DFT results

| formula | symmetry | method | D(E) averaged from about 0.4 eV below to about 0.4 eV above EF [states/eV per atom] | spin polarization around the Fermi energy [%] | maximum spin magnetic moment on a single atom [μ_B] |
|---|---|---|---|---|---|
| monoclinic VWO4 | Pc | r2SCAN | 0.162 | -71.03 | 1.763 |